First-principles data

Compound; Symmetry; System; Functional; Remark; Result
Tl4Se5Te; I4/m; at 0.5 GPa; r²SCAN; -; atomic volume 27.8 Å^3/atom
Lu2AlSi2; Immm; -; HSE06; -; density of states N(E) averaged over approximately EF ± 0.2 eV 0.368 states/eV per atom
BaIrPtO6; No. 149; +0.5% biaxial strain in the (0001) plane; OFR2; -; atomic volume 15.2 Å^3/atom
Ga4Al3InAs6Sb2; No. 8; -; PET-MAD-S 1.6 (machine-learned potential); -; atomic volume 25.0 Å^3/atom
C8H9NSe; No. 2; +1.5% biaxial strain in the (001) plane; rVV10; -; calculated lowest direct bandgap 1.927 eV
InHCl2; P21/m; -; rev-vdW-DF2; doubtful; a-axis length 4.331 angstrom
Sr4TiCoO8; Cmmm; -; r²SCAN; doubtful: the cell may not be fully relaxed; "a-axis length 5.408 angstrom; b-axis lattice constant 12.52 angstrom; unit-cell parameter c 5.404 angstrom; minimum distance from Co to its nearest neighbors 1.879 angstrom; maximum distance from Co to its first-shell neighbors 1.920 angstrom"
CaAg6Sb2; P4/mmm; -; MACE-MPA-0 (machine-learned potential); -; bulk elastic modulus 56 GPa
NbV5C2As2; No. 38; -; PET-OMat-S (machine-learned potential); -; "isotropic shear modulus μ (Hill approximation) 67.46 GPa; Hill-averaged Young's modulus 180.0 GPa; Poisson's ratio νH in the Hill approximation 0.334; longitudinal sound velocity vl (polycrystalline) 6.289 km/s; transverse acoustic velocity vT in polycrystalline form 3.138 km/s; Debye temperature from elastic constants 450.0 K"
LaLuAl2O6; No. 123; at 12 GPa; HSE06; -; volume change -4.842 %
Pb8S5SeTe2; No. 10; +1.5% uniaxial strain along [001]; PBEsol; -; "elastic strain energy 0.842 meV/atom; uniaxial stress (+ tensile, − compressive) 0.721 GPa"
YLuCd2P2O2; No. 10; on the lattice of YLuZn2P2O2; r²SCAN; -; "strong optical absorption onset E_onset at 10 μm⁻¹ 3.043 eV; reflectivity at 589 nm 27.67 %; refractive index n (λ = 589 nm) 3.219; k (589 nm) 0.032; refractive index n (λ = 193 nm) 1.441; k (193 nm) 2.224"
Sc4SnSe3; No. 65; -; HISS; -; calculated energy band gap 0.00 eV
Zr3SSe5; No. 8; -; r2SCAN+D3(BJ); -; heat of formation -1.63 eV/atom
lonsdaleite-type Sn; -; -; rSCAN; -; density of states N(E) averaged over approximately EF ± 0.2 eV 0.029 states/eV per atom
Fe3CoPtNi7; No. 47; +1% biaxial strain in the (001) plane; MACE-MPA-0 (machine-learned potential); -; "elastic strain energy 1.915 meV/atom; half-trace of the in-plane stress tensor (compression negative) 2.562 GPa"
RhSnTe; No. 14; +1.5% biaxial strain in the (010) plane; HSE06; -; "a-axis length 6.776 angstrom; b-axis lattice constant 6.553 angstrom; unit-cell parameter c 6.868 angstrom; density 8.560 g/cm³; mean NN distance 2.628 angstrom; minimum distance from Te to its nearest neighbors 2.679 angstrom"
Tl2MnSiTe4; I-42m; -; TPSSh; -; maximum site-projected spin moment 4.403 μ_B
In2AlP2As; Cm; -; HSE06; -; heat of formation -0.45 eV/atom
NbMoTe4; Amm2; -0.8% uniaxial strain along [100]; rev-vdW-DF2; -; "density of states N(E) averaged over approximately EF ± 0.2 eV 0.638 states/eV per atom; elastic strain energy 0.620 meV/atom; uniaxial stress (+ tensile, − compressive) -0.849 GPa"
WO3; No. 113; -0.8% uniaxial strain along [001]; SOGGA11; doubtful; direction-averaged hole mass mh (harmonic mean) 1.788 m_e
Sr2LaWO6; C2/m; -1% biaxial strain in the (001) plane; AM05; -; calculated energy band gap 0.00 eV
ScNbZr6; P-6m2; -; PBEsol+DMFT; -; "max. long-lived d moment (PM state) 0.184 μ_B; largest instantaneous d-shell magnetic moment 1.805 μ_B; quasiparticle mass enhancement factor m*/mb 1.034"
TiRuSi; No. 62; -4.5% biaxial strain in the (001) plane; HSE06; -; calculated energy band gap 0.00 eV